Simulation summary

At the OFR2 level, trigonal ordered InP₀.₅As₀.₅ (space group No. 156) (under biaxial strain of -2.4% in the (0001) plane) shows an average volume per atom of 25.8 Å3/atom. At the r²SCAN level, cubic HfMgF₆ (space group No. 225) shows a formation energy from the elements of -4.06 eV per atom. At the PET-OMAD-S (machine-learned potential) level, rhombohedral YLiTe₂ (space group No. 166) shows a Hill shear modulus of 22.16 GPa, a Hill Young's modulus EH of 53.26 GPa, an elastic stiffness c11 of 66.85 GPa, an elastic stiffness c12 of 12.27 GPa, an elastic stiffness c13 of 14.83 GPa and an elastic stiffness c33 of 51.69 GPa. According to SG4, YOs2GeAs (space group I4mm) has a mean density of states in a window of roughly ±0.2 eV centred on EF of 0.409 states/eV per atom.